| Formula | Symmetry | Functional | Result |
|---|---|---|---|
| Ag3In2(AsO4)3 | C2/c | r2SCAN + SOC | valence-band spin splitting 0.00 meV; k-linear spin-splitting coefficient of the valence band 0.00 eV Å; spin-orbit-induced spin splitting in the conduction band 0.00 meV; spin-splitting parameter α of the conduction band 0.00 eV Å |
| Sr2Fe2Ge2N | C2/m | r²SCAN | ⟨V_Bader⟩(Sr) 18.6 Å³; ⟨V_Bader⟩(Fe) 14.4 Å³; ⟨V_Bader⟩(Ge) 27.9 Å³; ⟨V_Bader⟩(N) 15.2 Å³ |
| Pd8Al2S | C2/m | r²SCAN | interband ε2 at 3 eV 13; interband ε2 at 5 eV 5.8 |
| La2MgGa | P4/mmm | r²SCAN | reflectance at a wavelength of 450 nm 62 %; reflectance at a wavelength of 550 nm 59 %; reflectance at a wavelength of 633 nm 60 %; reflectance at a wavelength of 650 nm 59 % |